Task: estimate the DFT-PBE result for the lutetium niobate (110) surface (I41/amd, tetragonal) (7.6 Å thick film).
Answer: calculated bandgap 3.6 eV